Formula & Symmetry & System & Theory & Remark & Result \\
\hline
In adatom on free-standing monolayer 2H-MoTe₂ & - & - & hybrid DFT (HSE06) & such values missed their lab check & transition level above valence band (+1/0) 0.95 eV; transition level below conduction band (+1/0) 0.62 eV; transition level relative to the vacuum level (+1/0) -4.26 eV \\
ion-pair dissociation of gaseous Ge(SH) into Ge⁺ and SH⁻ by electron impact & - & - & ωB97M-V//ωB97X-D3(BJ) & not checked against measurements & thermochemical threshold energy at 0 K 8.70 eV \\
neutral N atom interacting with a neutral Si atom in vacuum & - & lowest electronic state found, interaction energy divided by the bare nuclear Coulomb repulsion & scalar-relativistic r²SCAN & not checked against measurements; the basis may hold a barely bound electron too tightly & screening function (0.15 Å apart) 0.413 \\
TiAl3 & I4/mmm & interstitial N, most stable site, N next to 4 Al and 2 Ti, N taken from NH3 with release of H2 & r²SCAN+rVV10 on rescaled r²SCAN geometries & not checked against measurements & solution energy (without zero-point energy) -0.03 eV; solution energy (with zero-point energy from r2SCAN) -0.46 eV \\
bare Cu(111) surface & - & surface Cu atom (bonded to 9 Cu, and to N of the adsorbate; 0.2 Å above the adsorbate-free surface's top heavy atom) beside intact adsorbed MeNH2, 1.14 nm⁻² coverage & r²SCAN+rVV10 & - & shortest bond length Cu-Cu 2.55 Å; longest bond length Cu-Cu 2.60 Å; bond length Cu-N (to the adsorbate) 2.08 Å \\
4H-SiC & #186 & tungsten replacing carbon, Wyckoff 2b site, 4-fold coordinated by Si, mean neighbour distance 1.88 Å & DD-RSH-CAM & - & zero phonon line (hole capture at charge 0) 1.87 eV; relaxation energy (hole capture at charge 0) 0.24 eV; mean phonon energy (hole capture at charge 0) 87 meV; lower bound on the Huang Rhys factor (hole capture at charge 0) 2.8; classical barrier to nonradiative capture (hole capture at charge 0) 2.79 eV; emission peak if radiative (hole capture at charge 0) 1.63 eV \\
2H-AlN & - & complex formed by a native nitrogen interstitial and germanium replacing aluminum, net charge 0 e & DFT (r2SCAN) & such values missed their lab check & initial-state N 1s binding-energy shift from the perfect crystal (one atom 0.9 Å from the defect's centre) 0.88 eV; initial-state N 1s binding-energy shift from the perfect crystal (one atom 2.0 Å from the defect's centre) 0.41 eV; initial-state N 1s binding-energy shift from the perfect crystal (one atom 2.1 Å from the defect's centre) 0.21 eV; initial-state N 1s binding-energy shift from the perfect crystal (mean over 2 atoms 2.3 Å from the defect's centre) 0.97 eV; initial-state N 1s binding-energy shift from the perfect crystal (mean over 2 atoms 3.2 Å from the defect's centre) -0.38 eV; initial-state N 1s binding-energy shift from the perfect crystal (mean over 2 atoms 4.4 Å from the defect's centre) -0.35 eV \\
gas-phase reaction Zn(C2H5)(acac) → ZnH(acac) + C2H4 & - & acac: acetylacetonate & RPBE//PBE0-D3(BJ) & the same calculation in ωB97M-V missed its lab check on main-group barriers & activation enthalpy at 298 K (one step) 194.4 kJ/mol \\